DFT results

Ba2PdPt4As3 [P-4m2]; DFT (r2SCAN); nearest neighbours (Pt–As) 2.49 Å; nearest neighbours (Pd–Pt) 2.63 Å; nearest neighbours (Ba–Pd) 3.34 Å